180° ferroelectric domain wall lying in the (31-40) plane of wurtzite SiC, IDB* model, kink interval 3½ cells, step mechanism: kink motion, biaxial strain (in the plane perpendicular to the polarization axis): +4% by r²SCAN (remark: not checked against measurements) -> areal energy density of the domain wall 415.5 mJ/m², Peierls barrier of the domain wall per unit area 240.9 mJ/m², polarization change across the domain wall 353.0 μC/cm²
clean, 2×1-reconstructed (001) face of silicon, band of the skeletal bend at C bonded to four Si (mixed with the motion of the slab's own bonds; symmetric Si-C stretch of C bonded to four Si; one mode per cell) at the reacting site after the step SiH2Cl2(g) → SiHCl2* + H* (at the two atoms of one dimer (bare Si and bare C)), 2.4 nm² per periodic cell by r2SCAN+rVV10 (remark: the product may have lower forms) -> relative weight of the specified vibration in the band 36 %
AlN, aluminum self-interstitial, charge +3, atom: N with 5 Al at 1.87 to 2.15 Å, 2.1 Å from the defect by r²SCAN -> ground-state Bader charge of N -2.43 e, Δq_Bader(N) relative to the pristine bulk -0.03 e
gas-phase reaction [AlH2(OiPr)]2 → 2 AlH2(OiPr) by PBE0-D3(BJ) (remark: not checked against measurements) -> ΔH_diss(298 K) 254.3 kJ/mol, reaction entropy change at 298 K, 1 bar 213 J/(mol K)
pristine am-InGaZnO4 surface, surface Ga atom (bonded to 3 O, and to F of the adsorbate; 1.1 Å below the adsorbate-free surface's top heavy atom) beside intact adsorbed MoF6, coverage 0.86 × 10¹⁴ cm⁻² by HSE06 ΔSCF on r2SCAN+rVV10 geometries (remark: its lab check passed, but had no case like this; one small patch, and a learned potential made the glass; partly dissociated, with a bond stretched by over 18%; a bond of the surface opens) -> ΔBE(Ga 2p3/2) vs. the substrate peak 1.07 eV
HfZrO4 in Pc, vacancy of O next to a vacancy of O, polar orthorhombic phase, Hf and Zr in alternate (001) planes, charge +1, spin 1/2, on the O site with 1 Hf and 2 Zr at a mean 2.11 Å and the O site with 2 Hf and 2 Zr at a mean 2.19 Å, about C1 symmetry, nucleus: Zr with 5 O at 2.03 to 2.29 Å, 3.93 Å from the atom with the most spin by DD-PBE0 on HSE06 geometries (remark: the isotropic part lacks core polarization) -> axial hyperfine parameter b of ⁹¹Zr (defined by A∥ = a + 2b) -9.76 MHz
gas-phase dissociation Co(C2Me2)(CO)(NO)⁺ → Co(C2Me2)(NO)⁺ + CO, C2Me2: 2-butyne by ωB97M-V//ωB97X-D3(BJ) (remark: not checked against measurements; far from the other functionals; spin-contaminated; a ground state's spin is unsure) -> 0 K dissociation energy 0.92 eV
cubic BN, defect pair of an interstitial hydrogen atom and a carbon substitutional on nitrogen, most stable geometry for each charge state by r²SCAN (remark: the pair may not be bound; not checked against measurements) -> trap level Et − Ev (2−/0) 4.76 eV, dε(0/-2)/dP, referenced to the VBM 11 meV/GPa, pressure coefficient of EC − ε(0/-2) -7 meV/GPa